When Mg on a lattice site in diamond cubic silicon (charge -2, Td symmetry) is calculated with HSE06 at r2SCAN's lattice, the mean distance from Mg to 4 Si neighbours (for the defect's Mg, 64-site cell, one k-point) is 2.487 Å.